## surface reaction Ni(CH2CHCH2)2_ads + H_ads → Ni(CH2CHCH2)_ads + CH3CHCH2_ads on Al-terminated Ni2Al3(10-11)
rev-vdW-DF2 results
remark: a lower path, on which other bonds change too, may exist; an earlier saddle may be higher
d(Ni–C) at the transition state for the bond being cleaved: 2.51 angstrom
TS C···H distance (bond formation): 1.50 angstrom
magnitude of the imaginary vibrational wavenumber at the saddle point, slab kept rigid: 855 cm-1
q_Bader(ads) at the TS: -2.75 e
ZPE correction to the forward barrier: -0.02 eV

## the reaction Ni(CH3)Cl* → NiCl* + CH3* on Al-terminated NiAl(100)
rev-vdW-DF2 results
remark: the saddle has no imaginary mode on a rigid slab
d(Ni–C) at the transition state for the bond being cleaved: 3.26 angstrom
q_Bader(ads) at the TS: -2.77 e
ZPE correction to the forward barrier: -0.03 eV

## reaction Ni(cyclo[CCHCHCHCH])* → Ni* + cyclo[CCHCHCHCH]* on Ni/Si-terminated NiSi(010) (axes b < a < c)
rev-vdW-DF2 results
remark: the saddle has no imaginary mode on a rigid slab
d(Ni–C) at the transition state for the bond being cleaved: 2.62 angstrom
q_Bader(ads) at the TS: -1.42 e
ZPE correction to the forward barrier: -0.03 eV